Computed values

Q: What does r2SCAN meta-GGA give for a (1 0 1)-oriented surface of AgMg₂AlS₄ (#121) (outermost layer half a plane of Ag, subsurface S, from the bulk band edges)?
A: The conduction band minimum below the vacuum level is 3.23 eV.